Calculations on a C interstitial in m-HfO2 (total magnetic moment 1 μB for q = +3 and 0 μB for q = +2, metastable configuration at q = +3) with HISS (remark: one charge is never the lowest (negative U)) yield a configuration coordinate displacement ΔQ for the +3/+2 transition of 3.08 amu^½ Å and a max. atomic displacement, +3/+2 of 0.20 Å.
Calculations on interstitial Zr in Al3Zr (space group Pm-3m) with DFT-PBEsol (remark: not checked against measurements) yield an effective defect formation energy in the stoichiometric compound at 300 °C of 3.54 eV.
With transition-state theory on r2SCAN+rVV10, we obtain for MoCl5 adsorbed on a full inhibitor layer of 1,2-ethanedithiol (bound by ethanedithiol + NH2* → C2H5S2* + NH3; 3.4 per nm²) on non-crystalline Si3N4 with 4.3 surface NH2 and 4.3 surface NH per square nanometer (1.16 nm² periodic slab, gas held at 10 Pa) (remark: not checked against measurements; one patch of a glass that a learned potential made; the reference layer relaxed to a lower form; the slab has a lower form; with estimated vibrations) a log10 of the equilibrium fractional coverage by the intact molecule at 400 °C, ignoring reactions of -6.1.
With harmonic transition-state theory on RPBE//rev-vdW-DF2, we obtain for the surface step cyclo[CH(SiCl)CHCHCHCH]* → (Cp)* + SiCl* on the Si-terminated C54-TiSi2(111) surface a log10 of the forward rate constant in s⁻¹ at 200 °C of 5.6, a log10 of the forward rate constant in s⁻¹ at 300 °C of 6.9 and a log10 of the forward rate constant in s⁻¹ at 400 °C of 7.7.